Relaxed structures from a DFT study of interstitial H in amorphous Sn-Zn oxide (Sn:Zn = 2:1)

They can include metastable forms and reference structures, such as a clean host or a free molecule. Learned potentials proposed many of the starting structures, and made any amorphous part.

A periodic cell (HO95Sn38Zn19, charge +1), relaxed in HSE06:
153
Lattice="12.4077 0 0 0 12.4077 0 0 0 12.4077" pbc="T T T"
Sn 11.628 3.058 0.014
O 9.952 6.178 0.015
O 6.701 8.557 0.041
O 1.554 10.167 0.086
O 2.902 1.167 0.389
O 12.307 4.919 0.41
O 8.289 1.462 0.595
O 9.165 8.935 0.585
O 6.253 11.041 0.613
Sn 2.069 8.288 0.698
O 5.208 6.038 0.867
O 2.361 6.288 0.904
Sn 10.779 12.131 0.875
Zn 5.213 7.96 1.059
Zn 11.012 8.667 1.139
O 0.576 12.263 1.148
Sn 6.687 0.47 1.318
O 3.775 9.163 1.312
O 5.255 1.886 1.372
O 10.225 3.549 1.426
Sn 7.549 9.732 1.504
O 7.837 6.598 1.724
O 0.535 2.671 1.804
Sn 10.622 5.527 1.784
O 8.809 11.38 1.822
Zn 1.369 4.819 1.897
O 7.351 3.741 2.142
Sn 1.876 1.215 2.165
O 10.444 0.999 2.433
Sn 8.824 2.428 2.359
Sn 6.349 5.341 2.442
O 11.273 10.533 2.352
O 2.772 11.609 2.36
O 10.495 7.43 2.597
O 1.456 8.849 2.567
Sn 0.882 10.819 2.634
O 5.947 9.023 2.674
Sn 4.408 10.411 2.693
O 12.152 5.216 2.954
O 5.825 11.734 2.995
O 7.38 1.224 3.076
Zn 4.838 2.593 3.138
O 8.431 9.213 3.311
Zn 11.781 2.097 3.52
O 9.458 5.221 3.55
Sn 8.651 7.159 3.542
O 2.908 2.062 3.567
O 4.925 4.487 3.576
Sn 9.664 10.735 3.614
O 0.567 0.389 3.739
O 2.106 4.884 3.788
O 6.745 6.576 3.994
O 9.438 2.522 4.392
O 3.931 9.652 4.448
O 3.662 7.081 4.511
Zn 5.462 8.008 4.497
Sn 2.19 8.528 4.547
O 0.908 10.285 4.552
Sn 6.6 0.195 4.661
O 5.101 1.418 4.691
Sn 0.434 5.379 4.768
O 8.597 11.963 4.757
O 0.574 7.411 4.867
Sn 3.627 5.116 5.038
O 11.85 3.43 5.145
Zn 11.178 8.089 5.187
O 10.617 10.066 5.242
Sn 9.89 4.323 5.329
O 9.253 7.564 5.373
Sn 3.315 1.482 5.548
O 2.745 11.988 5.576
Sn 0.742 12.004 5.655
Sn 9.272 1.094 5.942
O 11.186 5.853 5.925
O 11.31 0.643 5.995
O 3.72 3.367 5.97
O 8.23 5.072 6.147
O 5.876 11.309 6.118
O 7.299 1.374 6.27
O 6.351 8.12 6.332
O 1.399 1.558 6.427
O 1.415 4.854 6.423
Zn 3.828 10.589 6.429
O 2.43 9.049 6.469
Zn 6.981 9.941 6.81
H 11.465 0.89 6.944
O 9.537 2.815 7
O 4.015 5.75 6.992
Sn 8.146 7.068 7.007
Sn 0.54 3.193 7.125
Zn 7.557 3.593 7.175
Sn 10.36 10.191 7.296
O 0.089 10.897 7.253
O 11.549 8.467 7.364
O 8.587 9.185 7.428
O 9.303 12.017 7.356
Zn 5.936 0.507 7.545
O 4.106 1.147 7.524
Zn 5.205 7.233 7.664
Zn 4.236 3.142 7.849
Sn 1.052 9.12 7.824
Sn 11.583 6.369 7.914
O 1.086 6.99 8.043
O 11.616 4.311 8.121
O 9.63 6.487 8.211
O 6.043 3.484 8.286
O 6.792 6.356 8.355
O 3.444 10.726 8.366
O 11.779 1.779 8.471
O 2.326 3.785 8.525
Sn 2.722 5.936 8.522
O 3.649 7.731 8.702
Zn 3.134 0.143 9.007
Sn 10.192 2.981 8.998
O 6.742 11.973 8.991
O 8.578 4.236 9.161
O 10.272 10.632 9.28
Sn 8.732 11.976 9.3
Sn 6.514 4.805 9.724
O 1.43 9.339 9.741
O 8.996 1.475 9.763
O 11.504 6.363 9.931
Sn 3.63 9.352 9.899
O 5.611 9.479 9.955
O 4.567 5.397 10.054
Zn 12.328 0.981 10.202
O 3.631 1.944 10.21
O 1.492 12.326 10.228
Sn 9.597 5.803 10.261
Sn 2.311 3.442 10.51
O 2.013 5.517 10.508
O 9.08 7.81 10.54
O 10.485 3.798 10.827
Sn 6.103 11.131 10.881
Zn 9.554 9.63 10.962
O 8.156 11.081 10.997
O 0.658 2.66 11.052
O 6.299 3.305 11.141
O 7.678 5.68 11.113
O 3.915 11.139 11.081
Zn 7.801 2.08 11.219
Zn 0.149 9.726 11.157
Zn 0.224 6.245 11.446
O 3.339 7.911 11.475
O 6.069 0.678 11.561
Sn 3.726 5.886 11.846
O 11.127 1.143 11.889
Sn 4.752 2.226 11.873
O 11.044 10.605 11.992
Sn 2.289 11.899 11.978
O 3.45 3.845 12.15
Sn 8.193 7.265 12.254
O 0.145 8.014 12.398

A periodic cell (HO95Sn38Zn19, charge +1), relaxed in r2SCAN:
153
Lattice="12.4077 0 0 0 12.4077 0 0 0 12.4077" pbc="T T T"
O 6.654 8.634 0.051
O 1.56 10.15 0.091
Sn 11.782 2.947 0.173
O 12.264 4.941 0.347
O 2.991 1.18 0.36
O 8.324 1.471 0.6
O 9.149 8.958 0.589
Sn 2.059 8.274 0.715
O 6.219 11.064 0.661
O 5.213 6.034 0.878
O 2.355 6.271 0.92
Sn 10.754 12.137 0.89
Zn 5.222 7.943 1.102
Zn 11.021 8.746 1.131
O 0.63 12.315 1.089
O 10.228 3.565 1.35
Sn 6.723 0.487 1.358
O 5.299 1.913 1.402
O 3.774 9.12 1.353
Sn 7.558 9.767 1.546
O 0.75 2.792 1.706
Sn 10.65 5.542 1.684
O 7.788 6.649 1.722
Zn 1.403 4.796 1.889
O 8.822 11.427 1.862
O 7.358 3.764 2.097
Sn 1.952 1.263 2.159
O 2.83 11.615 2.282
O 10.503 1.074 2.398
Sn 8.853 2.475 2.359
O 11.29 10.594 2.374
Sn 6.347 5.351 2.477
O 10.503 7.433 2.509
O 1.417 8.856 2.566
Sn 0.92 10.866 2.633
O 5.97 9.026 2.705
Sn 4.435 10.421 2.686
O 12.167 5.231 2.909
O 5.837 11.76 3.039
O 7.411 1.258 3.116
Zn 4.915 2.588 3.176
O 8.483 9.238 3.325
O 9.463 5.223 3.504
Sn 8.678 7.174 3.507
O 0.734 0.4 3.65
O 3.002 2.081 3.572
O 4.968 4.469 3.649
Sn 9.712 10.774 3.697
O 2.118 4.832 3.797
Zn 11.644 1.792 3.884
O 6.766 6.593 4.033
O 9.413 2.534 4.391
O 3.933 9.659 4.448
O 3.664 7.065 4.476
Zn 5.444 8.012 4.497
Sn 2.179 8.519 4.529
O 0.886 10.29 4.557
Sn 6.613 0.206 4.703
Sn 0.426 5.332 4.746
O 5.153 1.48 4.792
O 8.532 11.894 4.846
O 0.574 7.379 4.87
Sn 3.618 5.096 5.073
O 11.83 3.402 5.182
Zn 11.196 8.057 5.208
O 11.191 0.424 5.334
Sn 9.867 4.33 5.31
O 10.617 9.971 5.285
O 9.255 7.529 5.358
Sn 3.299 1.462 5.554
O 2.711 11.967 5.578
Sn 0.664 12.017 5.67
O 11.17 5.856 5.904
Sn 9.381 1.043 5.958
O 3.678 3.345 6.052
O 8.166 4.999 6.14
O 5.842 11.324 6.167
O 7.358 1.388 6.328
O 6.32 8.159 6.327
O 1.337 1.533 6.381
O 1.379 4.851 6.448
Zn 3.813 10.577 6.41
O 2.451 9.001 6.458
Zn 6.978 9.979 6.848
Zn 7.381 3.394 6.884
Sn 8.082 7.056 6.929
O 9.547 2.805 6.979
O 4.025 5.771 6.988
Sn 0.511 3.16 7.161
Sn 10.38 10.167 7.337
O 0.073 10.904 7.296
O 11.577 8.451 7.4
O 8.572 9.199 7.428
O 9.431 12.046 7.413
Zn 5.92 0.49 7.584
O 4.077 1.082 7.553
Zn 5.18 7.281 7.655
Sn 1.101 9.141 7.845
Zn 4.199 3.049 7.941
Sn 11.596 6.366 7.892
O 11.577 4.329 8.125
O 9.607 6.55 8.136
O 1.092 6.985 8.103
O 6.054 3.416 8.235
O 6.764 6.338 8.307
O 3.345 10.67 8.349
O 11.813 1.823 8.512
O 2.288 3.755 8.536
Sn 2.734 5.909 8.532
O 3.65 7.726 8.721
Sn 10.16 2.966 8.93
Zn 3.092 0.096 9.007
O 6.777 11.955 8.992
O 8.648 4.275 9.329
O 10.289 10.616 9.341
Sn 8.764 11.991 9.332
Sn 6.486 4.768 9.66
O 8.995 1.509 9.792
O 1.423 9.302 9.786
O 11.429 6.254 9.939
Sn 3.631 9.342 9.925
O 5.625 9.491 9.923
O 4.496 5.326 9.998
Sn 9.425 6.026 10.135
Zn 12.341 0.989 10.196
O 3.691 1.976 10.165
O 1.491 12.3 10.229
Sn 2.338 3.437 10.53
H 11.412 4.371 10.52
O 1.973 5.514 10.536
O 8.974 7.954 10.506
O 10.775 3.684 10.793
Sn 6.112 11.125 10.91
O 7.504 5.845 11.021
Zn 9.567 9.691 11.022
O 0.75 2.57 11.136
O 6.306 3.323 11.134
O 3.923 11.146 11.079
O 8.177 11.143 11.068
Zn 7.772 2.065 11.234
Zn 0.153 9.747 11.152
Zn 0.242 6.298 11.423
O 3.354 7.898 11.489
O 6.103 0.692 11.562
O 11.126 1.122 11.885
Sn 4.76 2.218 11.893
Sn 3.733 5.878 11.853
Sn 2.283 11.906 12.007
O 11.068 10.56 12.06
O 3.47 3.85 12.184
O 9.835 6.155 12.317
Sn 8.122 7.314 12.255
O 0.126 8.011 12.384

A periodic cell (HO95Sn38Zn19, charge +1), relaxed in HSE06:
153
Lattice="12.4077 0 0 0 12.4077 0 0 0 12.4077" pbc="T T T"
O 6.689 8.62 0.082
O 1.599 10.153 0.074
Sn 11.796 2.946 0.173
O 2.994 1.155 0.398
O 12.256 4.937 0.363
O 8.294 1.471 0.604
O 9.165 8.958 0.59
O 6.277 11.075 0.649
Sn 2.078 8.289 0.722
O 5.203 6.044 0.89
O 2.358 6.287 0.916
Sn 10.803 12.122 0.906
Zn 5.239 7.96 1.108
Zn 11.032 8.731 1.132
O 0.635 12.282 1.116
Sn 6.687 0.505 1.345
O 5.294 1.947 1.391
O 10.237 3.545 1.357
O 3.782 9.118 1.383
Sn 7.577 9.774 1.542
O 0.763 2.776 1.689
Sn 10.647 5.515 1.688
O 7.802 6.618 1.71
Zn 1.396 4.806 1.899
O 8.863 11.4 1.869
O 7.372 3.757 2.139
Sn 1.936 1.242 2.168
Sn 8.854 2.451 2.346
O 2.818 11.603 2.328
O 10.5 1.062 2.388
O 11.307 10.582 2.394
Sn 6.349 5.338 2.456
O 10.495 7.4 2.489
O 1.435 8.868 2.578
O 5.98 9.065 2.719
Sn 4.422 10.418 2.717
Sn 0.924 10.862 2.667
O 12.156 5.211 2.927
O 5.792 11.791 3.017
O 7.41 1.236 3.094
Zn 4.877 2.594 3.182
O 8.495 9.21 3.306
O 9.47 5.216 3.505
Sn 8.677 7.151 3.489
O 2.974 2.065 3.578
O 4.954 4.487 3.625
O 0.721 0.39 3.665
Sn 9.703 10.749 3.685
O 2.109 4.864 3.815
Zn 11.617 1.765 3.892
O 6.766 6.583 3.993
O 9.409 2.522 4.383
O 3.656 7.08 4.492
Zn 5.453 8.001 4.484
O 3.914 9.662 4.468
Sn 2.173 8.524 4.55
O 0.89 10.292 4.578
Sn 6.609 0.213 4.676
O 5.133 1.463 4.781
Sn 0.417 5.339 4.755
O 8.533 11.897 4.811
O 0.573 7.38 4.877
Sn 3.625 5.113 5.055
O 11.797 3.396 5.19
Zn 11.18 8.046 5.223
Sn 9.858 4.32 5.295
O 9.241 7.507 5.338
O 10.599 9.968 5.281
O 11.192 0.436 5.374
Sn 3.289 1.472 5.557
O 2.69 11.988 5.612
Sn 0.655 12.017 5.684
Sn 9.364 1.033 5.947
O 11.161 5.846 5.904
O 3.678 3.362 6.005
O 8.184 4.995 6.141
O 5.866 11.327 6.131
O 7.351 1.385 6.294
O 6.33 8.129 6.314
O 1.323 1.543 6.378
Zn 3.789 10.589 6.426
O 1.325 4.817 6.458
O 2.418 9.017 6.481
Zn 6.986 9.954 6.781
Zn 7.394 3.387 6.893
Sn 8.092 7.047 6.922
O 9.532 2.78 6.984
O 3.989 5.777 6.981
Sn 0.436 3.142 7.115
Sn 10.363 10.165 7.326
O 0.049 10.879 7.283
O 11.552 8.433 7.403
O 8.577 9.182 7.393
O 9.392 12.028 7.39
O 4.079 1.129 7.54
Zn 5.904 0.468 7.554
Zn 5.187 7.251 7.653
Sn 1.049 9.106 7.838
Zn 4.208 3.108 7.888
Sn 11.585 6.336 7.892
O 11.54 4.313 8.108
O 9.608 6.555 8.14
O 1.073 6.968 8.108
O 6.056 3.464 8.232
O 6.783 6.334 8.3
O 3.46 10.713 8.373
O 11.807 1.835 8.509
O 2.349 3.813 8.553
Sn 2.735 5.927 8.552
O 3.656 7.731 8.724
Sn 10.149 2.958 8.932
Zn 3.126 0.123 9.025
O 6.761 11.985 9.001
O 8.661 4.278 9.347
O 10.256 10.62 9.312
Sn 8.744 11.992 9.308
Sn 6.488 4.784 9.671
O 1.444 9.334 9.745
O 9 1.496 9.784
O 11.422 6.202 9.938
Sn 3.651 9.357 9.914
O 4.522 5.368 10.022
O 5.635 9.491 9.976
Sn 9.421 6.033 10.13
Zn 12.366 1.019 10.201
O 3.672 1.965 10.204
O 1.506 12.313 10.245
Sn 2.355 3.461 10.522
H 11.368 4.371 10.532
O 1.991 5.535 10.546
O 9.012 7.949 10.529
O 10.781 3.643 10.795
Sn 6.114 11.144 10.909
O 7.513 5.868 11.009
Zn 9.56 9.716 11.026
O 8.168 11.156 11.037
O 0.767 2.609 11.13
O 6.305 3.322 11.118
O 3.935 11.146 11.092
Zn 7.772 2.061 11.23
Zn 0.187 9.75 11.158
Zn 0.238 6.295 11.433
O 3.361 7.917 11.496
O 6.076 0.698 11.576
O 11.166 1.118 11.916
Sn 4.76 2.238 11.891
Sn 3.735 5.901 11.856
Sn 2.304 11.908 12.004
O 11.084 10.571 12.053
O 3.485 3.868 12.163
O 9.836 6.125 12.318
Sn 8.154 7.311 12.264
O 0.154 8.022 12.383

A periodic cell (HO95Sn38Zn19, charge +1), relaxed in r2SCAN:
153
Lattice="12.4077 0 0 0 12.4077 0 0 0 12.4077" pbc="T T T"
O 9.908 6.202 0.023
O 6.666 8.605 0.019
Sn 11.653 3.111 0.057
O 1.5 10.125 0.107
O 2.811 1.264 0.301
O 12.282 5.004 0.401
O 8.354 1.457 0.605
O 9.164 8.951 0.596
Sn 2.032 8.254 0.717
O 6.159 11.014 0.672
O 5.239 6.059 0.838
Sn 10.799 12.183 0.848
O 2.363 6.254 0.902
Zn 5.2 7.963 1.065
O 0.573 12.297 1.099
Zn 11.005 8.688 1.171
O 3.746 9.125 1.333
Sn 6.786 0.411 1.368
O 5.258 1.761 1.392
O 10.215 3.596 1.415
Sn 7.539 9.723 1.536
O 0.669 2.804 1.628
O 7.811 6.675 1.743
Sn 10.635 5.573 1.796
Zn 1.369 4.781 1.89
O 8.702 11.43 1.852
O 7.326 3.749 2.047
Sn 1.86 1.301 2.159
O 2.811 11.624 2.16
O 11.241 10.587 2.336
O 10.453 1.023 2.413
Sn 8.832 2.481 2.369
Sn 6.361 5.365 2.431
O 1.402 8.858 2.571
Sn 4.437 10.433 2.648
Sn 0.882 10.86 2.615
O 10.508 7.471 2.655
O 5.939 8.995 2.688
O 12.162 5.226 2.97
O 7.382 1.285 3.125
Zn 4.922 2.551 3.129
O 5.866 11.728 3.061
O 8.44 9.242 3.338
O 2.983 2.079 3.534
O 4.949 4.456 3.537
O 9.424 5.235 3.547
O 0.697 0.412 3.643
Sn 8.63 7.188 3.575
Sn 9.664 10.796 3.655
O 2.104 4.852 3.81
Zn 11.586 1.81 3.897
O 6.72 6.571 4.033
O 9.458 2.547 4.395
O 3.666 7.107 4.447
O 3.912 9.709 4.424
Zn 5.45 8.043 4.508
Sn 2.18 8.565 4.534
O 0.866 10.317 4.543
Sn 6.606 0.214 4.722
O 5.132 1.474 4.765
Sn 0.446 5.38 4.794
O 8.533 11.927 4.838
O 0.584 7.419 4.886
Sn 3.681 5.129 4.976
Zn 11.165 8.072 5.135
O 11.861 3.442 5.225
O 10.581 9.994 5.246
O 11.196 0.477 5.375
Sn 9.88 4.345 5.351
O 9.214 7.551 5.419
Sn 3.282 1.478 5.528
O 2.689 11.988 5.562
Sn 0.647 12.046 5.665
O 11.165 5.898 5.899
Sn 9.37 1.054 5.984
O 3.658 3.381 5.952
O 8.181 5.008 6.175
O 5.823 11.338 6.185
O 7.356 1.403 6.341
O 1.332 1.565 6.376
O 6.296 8.146 6.356
Zn 3.808 10.626 6.423
O 1.381 4.921 6.53
O 2.436 9.064 6.47
O 4.047 5.76 6.924
Zn 6.909 9.97 6.92
O 9.599 2.793 7.026
Zn 7.501 3.413 7.027
Sn 8.082 7.06 7.024
Sn 0.496 3.178 7.173
Sn 10.324 10.167 7.3
O 0.039 10.94 7.282
O 11.516 8.486 7.355
O 9.403 12.035 7.411
O 4.078 1.141 7.524
O 8.525 9.198 7.478
Zn 5.914 0.516 7.603
Zn 5.17 7.254 7.689
Zn 4.283 3.139 7.775
Sn 1.03 9.182 7.817
Sn 11.533 6.415 7.902
O 1.027 7.069 8.03
O 11.581 4.364 8.13
O 9.577 6.482 8.215
O 6.079 3.406 8.271
Sn 2.604 5.912 8.321
O 6.737 6.335 8.372
O 3.39 10.732 8.372
O 2.347 3.729 8.452
O 11.895 1.873 8.61
O 3.606 7.665 8.708
Zn 3.133 0.151 9.042
Sn 10.213 2.981 9.024
O 6.763 11.913 8.977
O 8.61 4.225 9.264
O 10.276 10.583 9.315
Sn 8.749 11.949 9.339
Sn 6.539 4.748 9.712
O 9.036 1.455 9.799
O 1.402 9.34 9.757
O 11.48 6.455 9.929
Sn 3.595 9.321 9.884
O 5.593 9.448 9.89
O 4.53 5.222 10.047
Zn 12.364 0.91 10.209
O 3.739 1.927 10.187
Sn 9.591 5.826 10.283
O 1.545 12.313 10.31
Sn 2.56 3.546 10.412
O 1.989 5.525 10.435
O 9.036 7.835 10.524
O 10.653 3.819 10.819
Sn 6.1 11.068 10.908
Zn 9.572 9.615 10.984
O 7.631 5.7 11.123
O 3.937 11.087 11.126
O 8.155 11.058 11.054
Zn 7.823 2.031 11.229
O 6.357 3.277 11.164
Zn 0.116 9.725 11.153
O 0.989 2.595 11.251
Zn 0.24 6.255 11.396
O 3.329 7.905 11.475
O 6.142 0.64 11.552
Sn 3.75 5.901 11.833
O 11.207 1.203 11.852
H 1.548 2.06 11.895
Sn 4.818 2.189 11.899
O 11.031 10.649 11.975
Sn 2.338 11.834 12.087
O 3.521 3.846 12.184
Sn 8.149 7.288 12.244
O 0.097 8.002 12.403

A periodic cell (HO95Sn38Zn19, charge +1), relaxed in HSE06:
153
Lattice="12.4077 0 0 0 12.4077 0 0 0 12.4077" pbc="T T T"
O 9.91 6.173 0.025
O 0.123 8.016 0
Sn 11.653 3.101 0.066
O 6.695 8.589 0.053
O 1.544 10.131 0.08
O 2.796 1.245 0.325
O 12.275 4.99 0.412
O 8.319 1.454 0.612
O 9.172 8.953 0.601
O 6.21 11.026 0.649
Sn 2.051 8.27 0.72
O 5.221 6.064 0.866
O 2.361 6.271 0.887
Sn 10.84 12.165 0.865
Zn 5.219 7.974 1.083
O 0.578 12.265 1.123
Zn 11.01 8.677 1.175
Sn 6.746 0.429 1.354
O 5.25 1.8 1.373
O 10.211 3.581 1.415
O 3.755 9.124 1.357
Sn 7.551 9.734 1.535
O 0.671 2.786 1.621
O 7.822 6.639 1.735
Sn 10.632 5.546 1.797
Zn 1.362 4.788 1.895
O 8.723 11.407 1.875
O 7.336 3.744 2.086
Sn 1.847 1.284 2.164
O 2.799 11.614 2.205
O 10.452 1.024 2.387
Sn 8.828 2.46 2.36
Sn 6.358 5.35 2.424
O 11.252 10.586 2.361
O 10.498 7.437 2.628
O 1.419 8.877 2.575
Sn 0.886 10.862 2.648
O 5.944 9.034 2.703
Sn 4.417 10.43 2.679
O 12.153 5.213 2.979
O 5.82 11.755 3.035
O 7.375 1.27 3.106
Zn 4.888 2.554 3.136
O 8.448 9.21 3.323
O 2.96 2.061 3.54
O 4.939 4.467 3.539
O 9.436 5.225 3.551
Sn 8.633 7.163 3.556
O 0.687 0.408 3.653
Sn 9.651 10.767 3.652
O 2.095 4.869 3.822
Zn 11.563 1.789 3.899
O 6.724 6.562 4.001
O 9.454 2.534 4.388
O 3.886 9.706 4.438
O 3.653 7.108 4.462
Zn 5.452 8.018 4.498
Sn 2.169 8.559 4.545
O 0.869 10.323 4.561
Sn 6.603 0.218 4.694
O 5.113 1.453 4.759
Sn 0.434 5.381 4.796
O 8.533 11.931 4.809
O 0.576 7.415 4.874
Sn 3.669 5.131 4.974
O 11.834 3.444 5.231
Zn 11.15 8.061 5.158
O 10.562 9.989 5.249
Sn 9.88 4.334 5.342
O 11.194 0.482 5.399
O 9.202 7.526 5.398
Sn 3.273 1.487 5.534
O 2.667 12.008 5.596
Sn 0.637 12.05 5.675
O 3.669 3.384 5.939
O 11.161 5.891 5.904
Sn 9.359 1.045 5.974
O 5.845 11.335 6.147
O 8.204 5 6.178
O 7.351 1.398 6.307
O 6.305 8.117 6.343
O 1.32 1.583 6.369
Zn 3.781 10.624 6.424
O 1.355 4.898 6.522
O 2.404 9.061 6.479
Zn 6.927 9.942 6.837
O 4.009 5.765 6.92
O 9.588 2.768 7.031
Zn 7.502 3.403 7.02
Sn 8.094 7.051 7.015
Sn 0.465 3.18 7.152
Sn 10.315 10.164 7.296
O 0.027 10.925 7.27
O 11.506 8.479 7.364
O 8.534 9.184 7.439
O 9.374 12.02 7.389
O 4.078 1.156 7.522
Zn 5.907 0.489 7.567
Zn 5.176 7.224 7.687
Zn 4.286 3.154 7.771
Sn 1.002 9.165 7.814
Sn 11.523 6.398 7.904
O 1.013 7.053 8.029
O 11.558 4.358 8.112
O 9.579 6.5 8.221
O 6.083 3.452 8.266
Sn 2.601 5.926 8.338
O 6.757 6.333 8.358
O 3.443 10.733 8.379
O 2.366 3.776 8.469
O 11.903 1.895 8.611
O 3.612 7.666 8.713
Zn 3.142 0.148 9.037
Sn 10.215 2.984 9.025
O 6.754 11.951 8.988
O 8.635 4.238 9.287
O 10.248 10.593 9.294
Sn 8.736 11.958 9.316
Sn 6.551 4.768 9.714
O 1.415 9.355 9.729
O 9.05 1.449 9.789
O 11.482 6.41 9.927
Sn 3.61 9.326 9.88
O 5.595 9.463 9.933
O 4.569 5.263 10.079
Zn 12.373 0.937 10.216
O 3.734 1.956 10.206
Sn 9.591 5.834 10.286
O 1.554 12.332 10.309
Sn 2.558 3.565 10.419
O 2.014 5.54 10.441
O 9.072 7.832 10.553
O 10.669 3.784 10.824
Sn 6.101 11.098 10.9
Zn 9.556 9.639 10.988
O 8.146 11.077 11.023
O 6.376 3.284 11.146
O 7.638 5.728 11.11
O 3.94 11.105 11.117
Zn 7.838 2.029 11.226
Zn 0.141 9.724 11.161
O 1.007 2.611 11.267
Zn 0.235 6.258 11.415
O 3.341 7.92 11.482
O 6.116 0.654 11.558
Sn 3.76 5.919 11.836
O 11.235 1.192 11.879
H 1.561 2.081 11.91
Sn 4.835 2.227 11.882
O 11.043 10.654 11.978
Sn 2.349 11.844 12.069
O 3.534 3.863 12.169
Sn 8.176 7.287 12.259

A periodic cell (HO95Sn38Zn19, charge -1), relaxed in r2SCAN:
153
Lattice="12.4077 0 0 0 12.4077 0 0 0 12.4077" pbc="T T T"
Sn 11.588 3.096 0
O 9.928 6.247 0.021
O 6.708 8.621 0.059
O 1.51 10.152 0.207
O 2.944 1.227 0.335
O 12.256 4.97 0.344
O 8.253 1.547 0.611
O 9.191 8.988 0.553
O 6.364 11.089 0.59
Sn 2.085 8.232 0.684
O 5.236 6.036 0.946
Sn 10.705 12.139 0.884
O 2.416 6.256 0.967
O 0.62 12.353 1.018
Zn 5.293 7.951 1.131
Zn 11.027 8.707 1.126
O 3.814 9.108 1.3
Sn 6.702 0.498 1.367
O 5.276 1.913 1.374
O 10.213 3.617 1.443
O 0.701 2.829 1.562
Sn 7.632 9.784 1.55
Zn 1.39 4.763 1.842
Sn 10.651 5.589 1.778
O 7.801 6.67 1.766
O 8.867 11.458 1.866
Sn 1.859 1.312 2.11
O 7.292 3.758 2.224
O 2.835 11.595 2.17
O 11.311 10.595 2.328
O 10.451 1.083 2.392
Sn 8.825 2.486 2.392
Sn 0.953 10.781 2.428
O 1.475 8.759 2.532
Sn 6.346 5.389 2.573
O 10.499 7.509 2.599
O 6.015 9.08 2.694
Sn 4.424 10.402 2.664
O 12.284 5.51 2.839
O 5.739 11.819 3.014
O 7.389 1.229 3.118
Zn 4.917 2.623 3.152
O 8.541 9.31 3.341
O 3.007 2.004 3.528
O 9.479 5.277 3.547
O 0.711 0.359 3.568
Sn 8.673 7.244 3.559
O 4.955 4.48 3.737
Zn 11.615 1.78 3.815
O 2.112 4.752 3.786
Sn 9.795 10.875 3.751
O 6.757 6.668 4.084
O 9.303 2.516 4.426
O 3.946 9.611 4.413
O 0.892 10.189 4.372
O 3.671 7.041 4.52
Sn 2.192 8.468 4.517
Zn 5.455 8.088 4.583
Sn 6.576 0.191 4.721
Sn 0.401 5.271 4.711
O 5.181 1.555 4.8
O 8.451 11.859 4.841
O 11.757 3.451 4.856
O 0.604 7.34 4.92
O 11.028 0.18 5.054
Sn 3.54 5.083 5.135
Zn 11.216 7.992 5.163
Sn 9.872 4.292 5.329
O 10.656 9.902 5.281
O 9.281 7.518 5.409
Sn 3.329 1.367 5.497
Sn 0.59 11.8 5.471
O 2.727 11.9 5.472
Sn 9.353 1.005 5.944
O 11.2 5.783 5.954
O 3.421 3.263 6.069
O 8.194 4.997 6.168
O 5.814 11.331 6.188
O 1.048 1.206 6.313
O 7.355 1.384 6.364
O 1.403 4.961 6.419
O 6.365 8.282 6.372
O 2.432 9.089 6.436
Zn 3.843 10.607 6.443
O 9.657 2.742 6.989
Zn 7.498 3.413 7.047
O 4.067 5.765 7.019
Sn 8.145 7.092 7.025
Zn 6.969 10.109 7.237
O 0.092 10.835 7.215
H 1.083 0.973 7.255
Sn 10.388 10.087 7.329
O 9.415 11.936 7.323
O 11.607 8.38 7.395
O 4.104 1.086 7.532
Sn 0.833 3.328 7.452
O 8.599 9.145 7.513
Zn 5.985 0.484 7.632
Zn 5.216 7.312 7.56
Zn 4.232 3.069 7.877
Sn 11.628 6.312 7.932
Sn 1.097 9.072 7.853
O 6.021 3.494 8.245
O 9.653 6.503 8.201
O 1.166 6.968 8.173
O 11.566 4.251 8.273
O 6.759 6.421 8.351
O 3.488 10.772 8.396
O 2.603 4.005 8.663
Sn 2.901 6.05 8.693
O 3.721 7.88 8.658
O 6.98 11.755 8.834
Zn 3.166 0.148 9.113
O 10.9 1.092 9.059
Sn 10.041 2.939 9.056
O 8.528 4.331 9.12
O 10.403 10.568 9.306
Sn 9.117 12.216 9.324
O 8.458 1.678 9.614
Sn 6.529 4.828 9.674
O 1.472 9.374 9.779
O 11.49 6.433 9.949
Sn 3.697 9.424 9.952
O 5.703 9.532 9.957
O 4.603 5.553 10.08
O 3.581 1.942 10.179
Sn 9.578 5.838 10.245
O 1.482 12.301 10.292
Zn 12.249 0.818 10.351
O 9.025 7.855 10.516
Sn 2.251 3.448 10.573
O 2.013 5.554 10.636
Sn 6.328 11.185 10.812
O 0.521 2.681 10.889
O 10.341 3.811 10.877
Zn 9.588 9.651 10.914
O 8.374 11.281 11.012
O 7.646 5.705 11.128
Zn 0.158 9.744 11.141
O 3.931 11.144 11.135
O 6.185 3.394 11.16
Zn 7.685 2.165 11.279
Zn 0.243 6.274 11.414
O 6.063 0.703 11.478
O 3.342 7.904 11.451
O 11.016 1.179 11.945
Sn 4.707 2.2 11.873
Sn 3.772 5.874 11.914
O 11.083 10.621 11.993
Sn 2.306 11.886 12.053
O 3.444 3.842 12.175
Sn 8.173 7.299 12.259
O 0.143 8.018 12.377
